Calculated properties

Crystal & Symmetry & System & Method & Result \\
\hline
C3H3Cu3I3N3 & Pnma & - & r2SCAN+rVV10 & number of 3d electrons per copper atom in filled states 9.8; barycentre of the filled part of the Cu 3d band referenced to the valence band edge E_v -1.37 eV; number of 2p electrons per carbon atom in filled states 2.2; barycentre of the filled part of the C 2p band referenced to the valence band edge E_v -7.93 eV; number of 2p electrons per nitrogen atom in filled states 3.3; barycentre of the filled part of the N 2p band referenced to the valence band edge E_v -6.65 eV \\
Ba3GdIrO6 & R-3c & Gd-155 Mossbauer data & DFT (r2SCAN) & isomer shift δ at the Gd site referred to a source embedded in SmPd3 0.46 mm/s; e²qQ for Gd -16.13 mm/s; zz component of the Gd electric-field-gradient tensor in its principal axis system -36.6 ×10²¹ V/m²; Gd quadrupolar asymmetry parameter η_Q 0.00 \\